- amorphous In-Ga-Zn oxide (In:Ga:Zn = 3:2:1), O atom (bonded to 2 Ga and 1 Zn at 1.84 to 1.89 Å), defect-free, quenched sample 2: HSE06 on r2SCAN geometries (remark: such values missed their lab check; a learned potential made the glass) ¹⁷O NMR quadrupolar coupling parameter C_Q 5.02 MHz
- amorphous In-Ga mixed oxide with a molar In-to-Ga ratio of 2:1, O atom (bonded to 3 Ga; 2.64 Å from the defect) at an O vacancy (charge +2; the missing O was bonded to 3 In and 1 Ga; nearest metals Ga at 2.1 Å, In at 2.2 Å, In at 2.6 Å, In at 2.6 Å and Ga at 3.3 Å): r2SCAN (remark: such values missed their lab check; a learned potential made the glass) ¹⁷O NMR quadrupolar coupling parameter C_Q 4.79 MHz, EFG asymmetry parameter η 0.51
- amorphous In-Zn mixed oxide with a molar In-to-Zn ratio of 5:1, O atom (bonded to 3 In; 2.77 Å from the defect) at an O vacancy holding one H (charge +1; as H on metal; the missing O was bonded to 3 In and 1 Zn; nearest metals In at 2.0 Å, Zn at 2.5 Å, In at 2.6 Å, In at 2.8 Å and In at 3.0 Å): LAK on r2SCAN geometries (remark: such values missed their lab check; a learned potential made the glass) ¹⁷O NMR quadrupolar coupling parameter C_Q 5.08 MHz
- a-InGaZnO (In:Ga:Zn = 2:1:2), O atom (bonded to 1 In, 1 Ga and 1 Zn; 2.89 Å from the defect) at an O vacancy (charge 0; the missing O was bonded to 1 In, 1 Ga and 2 Zn; nearest metals Zn at 1.6 Å, Ga at 1.8 Å, Zn at 1.8 Å, In at 2.9 Å and Zn at 3.4 Å): LAK on r2SCAN geometries (remark: such values missed their lab check; a learned potential made the glass) ¹⁷O NMR quadrupolar coupling parameter C_Q 4.53 MHz
- a-InGaZnO (In:Ga:Zn = 1:2:1), O atom (bonded to 3 Ga at 1.86 to 1.94 Å), defect-free quenched configuration #1: HSE06 on r2SCAN geometries (remark: such values missed their lab check; a learned potential made the glass) ¹⁷O NMR quadrupolar coupling parameter C_Q 5.04 MHz
- a-InGaZnO (In:Ga:Zn = 1:1:4), O atom (bonded to 2 Ga and 2 Zn; 2.52 Å from the defect) at an O vacancy holding two H (charge 0; as two H on metals; the missing O was bonded to 2 Ga and 1 Zn; nearest metals Zn at 1.9 Å, Ga at 1.9 Å, Ga at 2.1 Å, Ga at 3.0 Å and Ga at 3.1 Å): r2SCAN (remark: such values missed their lab check; a learned potential made the glass; includes a lasting rearrangement of the glass; the sign means little, as η is near 1) ¹⁷O NMR quadrupolar coupling parameter C_Q -2.28 MHz, EFG asymmetry parameter η 0.94
- amorphous In-Ga-Zn oxide (In:Ga:Zn = 1:3:6), O atom (bonded to 1 Ga and 3 Zn; 2.75 Å from the defect) at interstitial H (charge -1; as a hydroxyl; nearest metals Ga at 2.4 Å, Zn at 2.5 Å, Zn at 2.6 Å, Zn at 2.7 Å and Ga at 2.9 Å): r2SCAN (remark: such values missed their lab check; a learned potential made the glass; metals trap two of the electrons, and in HSE06 such forms are almost never as stable as charge +1; includes a lasting rearrangement of the glass) ¹⁷O NMR quadrupolar coupling parameter C_Q -3.22 MHz, EFG asymmetry parameter η 0.83
- glassy Ga2O3, O atom (bonded to 3 Ga at 1.88 to 1.97 Å), defect-free quenched configuration #1: r2SCAN with semicore states (remark: such values missed their lab check; a learned potential made the glass) ¹⁷O NMR quadrupolar coupling parameter C_Q 3.59 MHz
- glassy In2O3, O atom (bonded to 4 In; 2.95 Å from the defect) at interstitial H (charge -1; as a hydroxyl; nearest metals In at 2.6 Å, In at 2.7 Å, In at 3.0 Å, In at 3.1 Å and In at 3.2 Å): r2SCAN (remark: such values missed their lab check; a learned potential made the glass; it may ionize in a larger cell; metals trap two of the electrons, and in HSE06 such forms are almost never as stable as charge +1; includes a lasting rearrangement of the glass) ¹⁷O NMR quadrupolar coupling parameter C_Q -1.06 MHz, EFG asymmetry parameter η 0.86
- a-InGaZnO (In:Ga:Zn = 2:1:1), O atom (bonded to 3 In and 1 Zn at 2.05 to 2.24 Å), defect-free quenched configuration #2: LAK on r2SCAN geometries (remark: such values missed their lab check; a learned potential made the glass) ¹⁷O NMR quadrupolar coupling parameter C_Q -2.39 MHz
- amorphous In-Ga oxide (In:Ga = 1:2), O atom (bonded to 1 In and 2 Ga at 1.84 to 2.17 Å) (the lower in coupling of 2 such), defect-free, quenched sample 1: r2SCAN (remark: such values missed their lab check; a learned potential made the glass) ¹⁷O NMR quadrupolar coupling parameter C_Q -5.67 MHz, EFG asymmetry parameter η 0.72
- amorphous Ga-Zn mixed oxide with a molar Ga-to-Zn ratio of 5:1, O atom (bonded to 3 Ga; 3.13 Å from the defect) at an O vacancy holding one H (charge +1; as H on metal; the missing O was bonded to 3 Ga; nearest metals Ga at 1.7 Å, Ga at 1.8 Å, Ga at 2.2 Å, Ga at 3.5 Å and Ga at 3.5 Å): LAK on r2SCAN geometries (remark: such values missed their lab check; a learned potential made the glass) ¹⁷O NMR quadrupolar coupling parameter C_Q 5.35 MHz
- amorphous In-Ga mixed oxide with a molar In-to-Ga ratio of 1:1, O atom (bonded to 1 In and 2 Ga; 3.70 Å from the defect) at an O vacancy holding one H (charge +1; as H on metal; the missing O was bonded to 2 In and 1 Ga; nearest metals In at 1.8 Å, In at 2.0 Å, Ga at 2.8 Å, In at 3.6 Å and Ga at 3.7 Å): LAK on r2SCAN geometries (remark: such values missed their lab check; a learned potential made the glass; includes a lasting rearrangement of the glass) ¹⁷O NMR quadrupolar coupling parameter C_Q 4.30 MHz
- a-InGaZnO (In:Ga:Zn = 10:1:1), O atom (bonded to 4 In; 2.99 Å from the defect) at an O vacancy holding one H (charge -1; as H on metal; the missing O was bonded to 3 In; nearest metals In at 2.1 Å, In at 2.2 Å, In at 2.4 Å, Ga at 2.9 Å and In at 3.5 Å): r2SCAN (remark: such values missed their lab check; a learned potential made the glass; it may ionize in a larger cell; metals trap two of the electrons, and in HSE06 such forms are almost never as stable as charge +1; includes a lasting rearrangement of the glass) ¹⁷O NMR quadrupolar coupling parameter C_Q 1.19 MHz, EFG asymmetry parameter η 0.55
- low-density amorphous structure of InGaZnO4 at 5.24 grams per cubic centimetre, O atom (bonded to 2 Ga and 1 Zn; 3.89 Å from the defect) at interstitial H (charge -1; as a hydroxyl; nearest metals Zn at 2.3 Å, Zn at 2.6 Å, In at 2.9 Å, In at 3.0 Å and In at 3.3 Å): LAK on r2SCAN geometries (remark: such values missed their lab check; a learned potential made the glass; metals trap two of the electrons, and in HSE06 such forms are almost never as stable as charge +1) ¹⁷O NMR quadrupolar coupling parameter C_Q 4.04 MHz
- a-InGaZnO (In:Ga:Zn = 1:4:1), O atom (bonded to 3 Ga; 3.44 Å from the defect) at an O vacancy (charge +2; the missing O was bonded to 1 In and 2 Ga; nearest metals Ga at 1.7 Å, Ga at 2.1 Å, In at 2.8 Å, Zn at 3.0 Å and Ga at 3.4 Å): LAK on r2SCAN geometries (remark: such values missed their lab check; a learned potential made the glass) ¹⁷O NMR quadrupolar coupling parameter C_Q 5.78 MHz
- a-InGaZnO (In:Ga:Zn = 5:1:3), O atom (neighbours Zn at 2.08 Å (which has 4 O), In at 2.14 Å (5 O), In at 2.15 Å (5 O), In at 2.28 Å (6 O); 2.69 Å from the defect) at an O vacancy (charge 0; the missing O was bonded to 2 In and 2 Zn; nearest metals In at 1.4 Å, Zn at 1.8 Å, Zn at 2.6 Å, In at 2.6 Å and Zn at 3.1 Å): r2SCAN (remark: such values missed their lab check; a learned potential made the glass) ¹⁷O NMR quadrupolar coupling parameter C_Q -2.82 MHz, EFG asymmetry parameter η 0.81
- amorphous In-Zn mixed oxide with a molar In-to-Zn ratio of 1:2, O atom (bonded to 3 In and 1 Zn; 3.31 Å from the defect) at interstitial H (charge +1; as a hydroxyl; nearest metals Zn at 2.5 Å, Zn at 2.6 Å, In at 2.6 Å, In at 2.6 Å and Zn at 2.8 Å): HSE06 on r2SCAN geometries (remark: such values missed their lab check; a learned potential made the glass) ¹⁷O NMR quadrupolar coupling parameter C_Q 2.23 MHz
- amorphous Ga-Zn oxide (Ga:Zn = 1:5), O atom (bonded to 1 Ga and 3 Zn; 2.94 Å from the defect) at interstitial H (charge +1; as a hydroxyl; nearest metals Ga at 2.3 Å, Zn at 2.6 Å, Ga at 2.7 Å, Zn at 2.9 Å and Zn at 3.1 Å): LAK on r2SCAN geometries (remark: such values missed their lab check; a learned potential made the glass) ¹⁷O NMR quadrupolar coupling parameter C_Q -3.31 MHz
- amorphous In-Ga mixed oxide with a molar In-to-Ga ratio of 3:1, O atom (bonded to 3 In; 3.05 Å from the defect) at interstitial H (charge -1; as H on metal; nearest metals Ga at 1.7 Å, In at 1.7 Å, Ga at 2.6 Å, In at 2.9 Å and In at 3.4 Å): r2SCAN (remark: such values missed their lab check; a learned potential made the glass; usually not the lowest form at this charge; includes a lasting rearrangement of the glass) ¹⁷O NMR quadrupolar coupling parameter C_Q 5.04 MHz, EFG asymmetry parameter η 0.34
- a-InGaZnO (In:Ga:Zn = 4:1:1), O atom (bonded to 3 In and 1 Zn at 2.01 to 2.34 Å), defect-free quenched configuration #3: r2SCAN with semicore states (remark: such values missed their lab check; a learned potential made the glass) ¹⁷O NMR quadrupolar coupling parameter C_Q 2.73 MHz
- amorphous In-Zn oxide (In:Zn = 1:3), O atom (bonded to 2 In and 2 Zn; 3.41 Å from the defect) at an O vacancy (charge +2; the missing O was bonded to 4 In; nearest metals In at 2.2 Å, In at 2.5 Å, In at 2.6 Å, In at 2.6 Å and Zn at 2.9 Å): r2SCAN (remark: such values missed their lab check; a learned potential made the glass) ¹⁷O NMR quadrupolar coupling parameter C_Q -3.02 MHz, EFG asymmetry parameter η 0.49
- a-InGaZnO (In:Ga:Zn = 2:2:1), O atom (bonded to 3 Ga at 1.85 to 1.99 Å) (the lower in coupling of 2 such), defect-free quenched configuration #7: r2SCAN with semicore states (remark: such values missed their lab check; a learned potential made the glass) ¹⁷O NMR quadrupolar coupling parameter C_Q 4.28 MHz
- amorphous In-Ga-Zn oxide (In:Ga:Zn = 5:1:6), O atom (bonded to 2 In and 2 Zn; 3.26 Å from the defect) at an O vacancy holding two H (charge 0; as two H on metals; the missing O was bonded to 2 In and 1 Ga; nearest metals Ga at 1.8 Å, In at 2.1 Å, Zn at 3.0 Å, In at 3.2 Å and Zn at 3.4 Å): HSE06 on r2SCAN geometries (remark: such values missed their lab check; a learned potential made the glass; includes a lasting rearrangement of the glass) ¹⁷O NMR quadrupolar coupling parameter C_Q 5.07 MHz